Simulation summary

1. Hf3Ti3C4 (P3m1), at 4 GPa: WC average DOS within approximately ±0.2 eV of the Fermi level 0.408 states/eV per atom
2. CsNaBeF$_{4}$ (P6$_{3}$): DFT (PBEsol) theoretical E$_{gap}$ 6.36 eV